Computed values

r²SCAN molecular dynamics gives one impact of a neutral 8 eV He atom on bare W(100) (incident along the normal, on a line that passes 0.77 Å from W at the top and 1.23 Å from W 1.5 Å below the top, slab at 0 K) (remark: one trajectory, not a mean) an E<sub>kin</sub> of the remaining atoms at the final time step (111 fs) of 0.09 eV, an increase in potential energy at the end of the 111 fs run of 0.28 eV and an energy dissipated by the damping representing the surrounding solid by the end of the 111 fs run of 0.01 eV.